the reaction C2H2* → 2 CH* on Ir(111) precovered with 3.9 C per nm² (1.03 nm² cell) was studied in r2SCAN+rVV10//rev-vdW-DF2 (remark: the same calculation in rev-vdW-DF2 missed its lab check on clean surfaces' barriers; the search may have missed a lower arrangement of the layer; the barrier may be far too high, as the top wasn't joined to the reactant; no saddle, as the path falls straight to the products), where its peak energy of the proposed reaction pathway with respect to the adsorbed reactant equals 0.85 eV and its proposed-path peak energy vs. separately adsorbed products equals 1.07 eV. Interstitial Mo in cubic SrTiO3 [Pm-3m] was studied in DD-RSH-CAM (remark: a lower state may be missing; less sure for a partly filled d or f shell; an unsure finite-size correction; this method missed its lab check), where its transition level (5+/6+) above E_v equals 1.84 eV and its transition level (5+/6+) below E_c equals 2.43 eV. wurtzite AlN with 16.7% Ca and 16.7% Ti on the cation sublattice ((0001)-oriented film at -1% biaxial strain, single Al₃₂Ca₈Ti₈N₄₈ special quasirandom structure, monodomain) was studied in LDA (remark: the same calculation in r2SCAN+rVV10 missed its lab check), where its clamped-film piezoelectric coefficient d33,f along the film normal equals 6.10 pm/V. V_O near the a-HfO₂/a-SiO₂ interface (2.0 Å into the amorphous HfO2 from interface 1, total charge 0, reaction: among the atoms of the O vacancy + H2, a step that breaks Hf-H, Hf-O, Hf-H, Hf-O, Hf-O and Hf-H and forms Hf-O, Hf-H, Hf-O, Hf-O, Hf-O, Hf-O, Hf-H, Hf-H and O-Si) was studied in r²SCAN (remark: one path at one site in one model; may include a change elsewhere in the stack; not checked against measurements), where its final-state energy relative to the isolated neutral site and gas-phase H₂ equals -0.99 eV. An In atom (with a share of the trapped electrons; neighbours O at 2.10, 2.20, 2.20 and 2.41 Å; nearest metal Zn at 2.58 Å; 4.55 Å from the defect) at interstitial H (charge -1; as a hydroxyl; nearest metals Zn at 2.4 Å, Zn at 2.5 Å, Zn at 2.7 Å, In at 3.2 Å and Ga at 3.3 Å) in amorphous InGaZnO4 of low density (5.53 g/cm³) was studied in r²SCAN (remark: a learned potential made the glass; it may ionize in a larger cell; metals trap two of the electrons, and in HSE06 such forms are almost never as stable as charge +1; includes a lasting rearrangement of the glass), where its defect-induced increase in the s-electron population of the atom's sphere equals 0.15. A Ge atom (bonded to 4 Cl, and to O of the surface) of intact adsorbed GeCl4 on amorphous Al₂O₃ bearing 7.2 OH groups per square nanometer (coverage = 0.90/nm2) was studied in r2SCAN+rVV10 (remark: one small patch, and a learned potential made the glass; the surface is metastable, as it has a lower form; a bond of the surface opens), where its smallest bond length d(Ge–Cl) equals 2.13 Å, its longest Ge-Cl bond distance equals 2.23 Å, its distance from adsorbate Ge to the bonded surface O atom equals 2.00 Å and its vertical offset Δz from the highest non-H atom of the pre-adsorption surface equals 0.5 Å. the hafnium rhodium germanide HfRhGe [#189] (at the r2SCAN equilibrium geometry) was studied in PBEsol, where its specific Sharvin conductance, (0001) plane equals 0.462 ×10¹⁵ S/m², its specific Sharvin conductance, (101̄0) plane equals 0.353 ×10¹⁵ S/m², its specific Sharvin conductance, (112̄0) plane equals 0.360 ×10¹⁵ S/m² and its specific Sharvin conductance, (101̄1) plane equals 0.467 ×10¹⁵ S/m². the reactant complex of the gas-phase abstraction Ru(EtCp)2 + OH → Ru(cyclo[C(CH2CH2)CHCHCHCH])(EtCp) + H2O (doublet spin state) was studied in PW6B95-D3(BJ)//ωB97X-D3(BJ) (remark: not checked against measurements), where its enthalpy change from the free reactants at 298 K equals -43.8 kJ mol⁻¹. Within scalar-relativistic r2SCAN, an isolated Pd⁰–Pt⁰ atom pair (lowest electronic state found, unrestricted calculation) is found to have an expectation value of the total spin-squared operator S² at r = 1.5 Å of 2.02, an expectation value of the total spin-squared operator S² at r = 1.6 Å of 2.02, an expectation value of the total spin-squared operator S² at r = 1.8 Å of 2.01, an expectation value of the total spin-squared operator S² at r = 2 Å of 2.01 and an expectation value of the total spin-squared operator S² at r = 2.2 Å of 2.03. Within PBEsol, wurtzite-type AlN with boron substituted on 8.33% of the cation sites ((0001) film with ε_xx = ε_yy = 0% in the film plane, one Al₄₄B₄N₄₈ SQS supercell, all dipoles reversed together via the layered hexagonal structure) (remark: not checked against measurements) is found to have a ferroelectric switching barrier of 373.6 meV per formula unit and a ΔE(reversed − initial), same dopant site occupancy of 0.0 meV per formula unit. Within RPBE, F located at the Σ5 (001) twist grain boundary of fcc Rh (A = 0.72 nm² per solute) (remark: only its sign in r2SCAN was checked against measurements) is found to have a change in ideal work of separation per segregant atom, Rice-Wang thermodynamic model, segregant at its most favourable site on either fracture surface (negative if embrittling) of -2.61 eV. Within LAK + Boltzmann transport, Si-terminated fluorite CoSi2(111) roughened by 0.25 monolayer of its own atoms on random lattice sites (averaged over 2 configurations, as-cleaved spacing of 0.77 Å between the top layer and the next (Co) layer, 147 Å² surface cell) (remark: the same calculation in r2SCAN missed its lab check on pure metals) is found to have a non-specularity 1 − p of electron scattering (0 if specular) of 0.812 and a slope of film resistivity versus inverse thickness per surface, thick-film limit of 15.47 μΩ cm nm. Within rev-vdW-DF2, the (310) surface of CuAl2 [I4/mcm] (outer planes as cut: Al/Al/Cu2/Al at depths of 0.0/0.1/0.4/0.6 Å, axes: 6.0 × 6.0 × 4.9 Å) (remark: not checked against measurements) is found to have a surface energy of 1.38 J/m2. the bcc W(110) / 3 atomic planes of N-terminated rock-salt TiN(111) / fcc Cu(111) junction (films in order from the bottom, supercell of 10/9/12 surface cells, strained ≤ 2.2% to match, close-packed rows of each film at 0° then 29° to those of the film below) was studied in r²SCAN (remark: an idealized interface), where its electrons lost per unit area by the lower W (Bader analysis, negative if gained) equals 11.2 e/nm², its net charge per unit area of the TiN from Bader analysis equals -15.6 e/nm² and its areal Bader charge density of the top Cu equals 4.3 e/nm². Within r2SCAN+rVV10, tetrakis(dimethylamido)molybdenum adsorbed on a full inhibitor layer of acetylacetone (enol) (bound by Hacac → C5H7O2* + ½ H2; 2.7 per nm²), less one molecule per cell, on clean tungsten (110) surface (1.48 nm² of surface per supercell) (remark: not checked against measurements; it binds more strongly between the inhibitors) is found to have a non-dissociative adsorption energy (negative if bound) of -1.14 eV. Within rev-vdW-DF2, the reaction Me-amd* + N2H4* → HMe-amd* + NH2NH* on Ru(0001) (HMe-amd: N,N'-dimethylacetamidine, Me-amd: N,N'-dimethylacetamidinate) is found to have a nitrogen-hydrogen distance in the activated complex (bond being broken) of 1.25 Å, a N···H distance in the TS geometry (bond making) of 1.33 Å, a rigid-slab imaginary frequency at the first-order saddle point, given as a positive number of 1023 cm⁻¹, a net adsorbate charge at the transition state from Bader analysis of -0.55 e and a ΔE_ZPE‡ for the forward reaction of -0.14 eV.